Computed values

Formula & Symmetry & Theory & Result \\
\hline
Mg4PtAg2 & #166 & r²SCAN & mean Bader charge (Mg) 1.53 e; mean Bader charge (Pt) -2.44 e; mean Bader charge (Ag) -1.84 e \\
NaCaPaO4 & Imma & r²SCAN & distance to the next valence band 0.14 eV \\
CsTlCeBr6 & #163 & r2SCAN+rVV10 shifted to the HSE06 gap & refractive index at long wavelengths 1.88; electronic permittivity 3.55; refractive index at 589 nm 2.08; birefringence at long wavelengths 0.081; birefringence at 589 nm 0.208; onset of direct absorption at 1 per μm 2.34 eV \\
BaMgHF3 & #63 & r²SCAN & hole mass (along c) 0.73 m_e; hole mass (along a) 5.2 m_e; hole mass (along b) 14 m_e \\
CsLiMoF6 & #5 & r2SCAN+U shifted to the HSE06 gap & refractive index at long wavelengths 1.50; electronic permittivity 2.25; refractive index at 589 nm 1.51; birefringence at long wavelengths 0.030; birefringence at 589 nm 0.032; onset of direct absorption at 1 per μm 5.44 eV \\
Sr3MgRe2N6 & P-3m1 & HSE & calculated band gap 2.06 eV \\
BaPdSbO6 & #149 & r²SCAN & sizes of spin moments (with spin-orbit coupling, Pd) 0.25 μB; net spin moment (with spin-orbit coupling) 0.99 μB per formula unit \\
K3Y2US6 & #12 & r2SCAN+rVV10 & mean Bader basin volume (K) 20.8 Å³; mean Bader basin volume (Y) 14.7 Å³; mean Bader basin volume (U) 21.4 Å³; mean Bader basin volume (S) 33.3 Å³ \\
Nb3Pt4Ga2 & #12 & r²SCAN & nearest neighbours (Pt–Ga) 2.53 Å; nearest neighbours (Nb–Nb) 2.68 Å \\
FeTi(PO4)2 & P21/m & r2SCAN+U shifted to the HSE06 gap & calculated onset above band gap 0.02 eV; onset of direct absorption at 10 per μm 4.10 eV; direct absorption at 589 nm 0.00 per μm; efficiency of an ideal solar cell 0.5 μm thick by direct absorption 11.6 % \\
Y2ZrRhPt2Zn3 & #38 & r²SCAN & states at Fermi level with spin-orbit coupling 0.60 per eV per atom; cohesive energy with spin-orbit coupling 4.62 eV/atom \\
NaPuMo2O8 & #82 & r²SCAN & bulk modulus 74 GPa \\
Mn2TeSe3 & Pm & r2SCAN+rVV10 & mean Bader basin volume (Mn) 10.8 Å³; mean Bader basin volume (Te) 30.9 Å³; mean Bader basin volume (Se) 26.9 Å³ \\
Sr2Fe2F10·H2O & #64 & r2SCAN+U & hole mass (along b) 8.4 m_e; hole mass (along a) 25 m_e \\
Ca2CrF8 & P-1 & r2SCAN+U & Curie Weiss temperature 7.4 K \\
CsLaSiSe4 & #4 & r2SCAN+rVV10 & volume 31.2 Å³/atom \\
InGaO3 & #148 & r²SCAN & electrons per atom (filled shells, In 5s) 0.5; band centre from the valence band top (filled shells, In 5s) -4.51 eV; electrons per atom (filled shells, In 5p) 0.7; band centre from the valence band top (filled shells, In 5p) -2.87 eV; electrons per atom (filled shells, Ga 4s) 0.5; band centre from the valence band top (filled shells, Ga 4s) -5.23 eV \\
Mg3RuRh2In3 & P-62m & r²SCAN & quadrupole coupling size (In) 245 MHz; highest NQR line (In) 39.1 MHz \\
Fr3CeF6 & C2/m & HSE & calculated least direct gap 3.02 eV \\
Rb3KPd2As2 & #6 & r2SCAN+rVV10 & field gradient Vzz (K) -1.14 ×10²¹ V/m²; field gradient's asymmetry (K) 0.12; quadrupole coupling size (K) 1.66 MHz; highest NQR line (K) 0.832 MHz \\
6H-BaRuO3 & P63/mmc & r²SCAN & permittivity at 633 nm (ε1) 3.4; permittivity at 633 nm (ε2) 1.2 \\
K2TlI3 & #71 & r2SCAN+rVV10 & formation energy -1.36 eV/atom \\
Nb2NiSe4S2 & C2/m & r2SCAN+rVV10 & permittivity at 633 nm (ε1) 10; permittivity at 633 nm (ε2) 9.6 \\
NiCu2Au4 & #139 & r²SCAN & interband ε2 (0.5 eV) 124; interband ε2 (0.75 eV) 41; interband ε2 (1 eV) 23; interband ε2 (1.25 eV) 19; interband ε2 (1.5 eV) 20; interband ε2 (2 eV) 19 \\
Co2(TeO3)Br2 & #56 & r2SCAN+U+rVV10 & nearest neighbours (Te–O) 1.89 Å; nearest neighbours (Co–O) 1.93 Å; nearest neighbours (Co–Br) 2.40 Å \\
Sc2CrTeO8 & #65 & HSE & calculated least direct gap 2.44 eV; calculated band gap with spin-orbit coupling 2.21 eV \\
RbPbLaCl6 & P-31c & r2SCAN+rVV10 & energy above hull 94 meV/atom; cohesive energy 3.98 eV/atom; density 3.38 g/cm³; formation energy with spin-orbit coupling -2.167 eV/atom \\
BaCm(CO3)2F & R-3m & r²SCAN & electrons per atom (filled shells, Ba 5p) 6.0; band centre from the valence band top (filled shells, Ba 5p) -10.87 eV; electrons per atom (filled shells, Cm 6d) 1.1; band centre from the valence band top (filled shells, Cm 6d) -4.24 eV; electrons per atom (filled shells, Cm 5f) 7.1; band centre from the valence band top (filled shells, Cm 5f) -0.88 eV \\
Ba2AgAu6Ga & #166 & r²SCAN & field gradient Vzz (Ba) -1.52 ×10²¹ V/m²; field gradient's asymmetry (Ba) 0.02; quadrupole coupling size (Ba) 8.69 MHz; highest NQR line (Ba) 4.34 MHz; field gradient Vzz (Ag) -12.0 ×10²¹ V/m²; field gradient's asymmetry (Ag) 0.01 \\
BaGa2As2O7 & #155 & r²SCAN & formation energy -2.02 eV/atom \\
K3CeSb2O6 & #164 & HSE & sizes of the largest moments within atomic spheres (Ce) 0.94 μB \\
LaOs2Al2B & #123 & r²SCAN & electrons per atom (filled shells, La 5d) 2.2; band centre from the Fermi level (filled shells, La 5d) -2.75 eV; electrons per atom (filled shells, La 4f) 0.2; band centre from the Fermi level (filled shells, La 4f) -1.73 eV; electrons per atom (filled shells, Os 5d) 7.1; band centre from the Fermi level (filled shells, Os 5d) -3.01 eV \\